Computed values

| crystal | case | theory | remark | reaction energy from the separated reactants to the adsorbed products [eV] |
|---|---|---|---|---|
| amorphous HfO2 with 6.7 OH per nm², carrying the product of Mo(cht)(CO)3 → Mo(cht)(CO)2* + CO | reaction Mo(cht)(CO)2* + H2 → MoH(cht)(CO)2* + H* (with that H on an atom that held the fragment, with further changes of bonds), 1.19 nm² cell | ωB97M-V//r2SCAN+rVV10 | not checked against measurements; one patch of a glass that a learned potential made; other bonds change too; the precursor's own reaction is doubtful; the reference surface relaxed to a lower form; the surface rearranged as it relaxed | 0.57 |